compound	space group	case	theory	result
CdHgS2	P-4m2	+4.5% shear strain between [110] and [001]	CHGNet 0.3.0+D3(BJ) (machine-learned potential)	lowest optical phonon frequency at Γ (imaginary shown as negative) 27.86 cm^-1
IrCo	R3̄m	+0.5% biaxial strain in the (0001) plane	GGA-PBEsol	strain along the (0001) plane normal -0.244 %